- NiPdGe₂ (Pmn2₁), -2.4% [010] uniaxial strain: PBEsol (remark: doubtful) E_strained − E_unstrained 3.921 meV/atom
- Al₂Ga₃As₄Sb (R3m), +1.6% equibiaxial strain in (0001): PET-MAD-S 1.6 (machine-learned potential) E_strained − E_unstrained 5.061 meV/atom, direction-averaged in-plane stress σ_ip (positive for tension) 2.068 GPa